DFT results

Within r2SCAN+rVV10, bismuthinite (bismuth(III) sulfide) is found to have a net magnetic moment μ of 0.00 μB per atom.